First-principles data

[PET-OMat-S (machine-learned potential)] TiWGe (space group P-62m), (10-10) surface, 12.1 Å film: surface energy per unit area = 2.10 J m-2
[MEAM (force field)] MoPt2 (space group Immm), (001) surface, 8.3 Å film: surface energy per unit area = 2.64 J m-2
[revPBE] monoclinic AlGaO3 (100), film thickness 5.2 Å (remark: doubtful: it includes the strain energy of another functional's geometry): surface energy per unit area = 0.61 J m-2
[PBEsol] ordered PbS0.4Se0.4Te0.2 (11-20) (space group R-3m), film thickness 4.3 Å: surface energy per unit area = 0.26 J m-2
[PBE] Zr3CN2 (space group Immm), (001) surface, 9.9 Å film: surface energy per unit area = 2.36 J m-2
[PBEsol] RuRhAl2 (space group P4/mmm), (110) surface, 8.4 Å film: surface energy per unit area = 2.46 J m-2
[PET-MAD-S 1.6 (machine-learned potential)] HfTi2 (100) (space group C2/m), film thickness 7.3 Å: surface energy per unit area = 1.95 J m-2
[PBE] hcp Cd (10-11), film thickness 7.1 Å (remark: doubtful: the cells may differ in a second way, such as a distortion that only some of them made, so their differences needn't come from the stated change): surface energy per unit area = 0.38 J m-2 [lab value: Cd (phase not stated): mean surface energy = 0.67 J/m² (573 K)]
[MACE-MPA-0 (machine-learned potential)] RuNiSi2 (100) (space group P21), film thickness 13.7 Å: surface energy per unit area = 2.10 J m-2
[PBE] ordered Cd0.5Zn0.5Se0.5Te0.5 (11-20) (space group R3m), film thickness 8.6 Å (remark: doubtful: it includes the strain energy of another functional's geometry): surface energy per unit area = 0.24 J m-2
[MEAM (force field)] MnFe2Ni3 (001) (space group P2/m), film thickness 12.2 Å: surface energy per unit area = 1.89 J m-2
[PET-OMat-S (machine-learned potential)] HT-clinoenstatite MgSiO3 (001), film thickness 5.0 Å: surface energy per unit area = 1.03 J m-2
[PBEsol] MnFeTe2 (space group P-3m1), (10-10) surface, 7.0 Å film: surface energy per unit area = 0.75 J m-2
[r2SCAN+D3(BJ)] chalcopyrite CuGaSe2 (110), film thickness 10.0 Å (remark: doubtful: it includes the strain energy of another functional's geometry): surface energy per unit area = 0.58 J m-2
[PBE] ordered GaP0.2As0.8 (11-20) (space group R3m), film thickness 6.0 Å: surface energy per unit area = 0.62 J m-2
[PBE] Ga2Al2PN3 (110) (space group Fmm2), film thickness 7.2 Å: surface energy per unit area = 1.80 J m-2
[PBEsol] Ti2HfCN2 (space group P-3m1), (10-10) surface, 5.4 Å film: surface energy per unit area = 3.30 J m-2
[PBE] Pb3CdTe4 (11-20) (space group R-3m), film thickness 9.0 Å (remark: doubtful: it includes the strain energy of another functional's geometry): surface energy per unit area = 0.14 J m-2
[optB88-vdW] Ti2CN (110) (space group P4/mmm), film thickness 10.7 Å (remark: doubtful: it includes the strain energy of another functional's geometry): surface energy per unit area = 1.75 J m-2
[r2SCAN+D3(BJ)] MgIn2 (space group C2/m), (010) surface, 4.3 Å film (remark: doubtful: it includes the strain energy of another functional's geometry): surface energy per unit area = 0.79 J m-2
[PBE+D3] ordered In0.5Al0.5P0.5Sb0.5 (11-20) (space group P3m1), film thickness 8.5 Å (remark: doubtful: it includes the strain energy of another functional's geometry): surface energy per unit area = 0.41 J m-2
[optB88-vdW] Ga2AlSb3 (space group Imm2), (100) surface, 8.7 Å film (remark: doubtful: it includes the strain energy of another functional's geometry): surface energy per unit area = 0.62 J m-2
[PW91] ordered Cd0.5Hg0.5S (11-20) (space group P3m1), film thickness 4.2 Å (remark: doubtful: it includes the strain energy of another functional's geometry): surface energy per unit area = 0.19 J m-2
[optB86b-vdW] AgAl5 (100) (space group C2/m), film thickness 7.0 Å (remark: doubtful: it includes the strain energy of another functional's geometry): surface energy per unit area = 0.97 J m-2
[PBEsol] α-Ga2O3 (0001) (space group R-3c), film thickness 13.5 Å: surface energy per unit area = 1.10 J m-2
[optB86b-vdW] TiGeSi (space group F222), (110) surface, 4.2 Å film (remark: doubtful: it includes the strain energy of another functional's geometry): surface energy per unit area = 1.93 J m-2
[PBE] GaSb-I (110), film thickness 12.8 Å (remark: doubtful: it includes the strain energy of another functional's geometry): surface energy per unit area = 0.43 J m-2
[PBEsol] MoAs2 (100) (space group C2/m), film thickness 7.9 Å: surface energy per unit area = 1.38 J m-2
[r2SCAN] TiTaGe2 (010) (space group Amm2), film thickness 6.0 Å (remark: doubtful: it includes the strain energy of another functional's geometry): surface energy per unit area = 1.67 J m-2
[PBEsol] AgCuS (010) (space group Cmcm), film thickness 10.1 Å: surface energy per unit area = 0.41 J m-2
[PBEsol] rock-salt SnSe (space group Fm-3m), (110) surface, 4.2 Å film: surface energy per unit area = 0.24 J m-2
[LDA] ordered Ge0.5Si0.5O2 (100) (space group P-421m), film thickness 8.7 Å (remark: doubtful: it includes the strain energy of another functional's geometry): surface energy per unit area = 1.60 J m-2